Calculated properties

Q: What does SevenNet-0 (machine-learned potential) give for HgZn4S5(11-20) in R3m (slab thickness = 3.8 Å)?
A: The surface energy γ is 0.3 J/m2.